DFT results

When ZrOTe (P4/nmm, #129) is calculated with B1WC, the calculated band gap is 1.4 eV.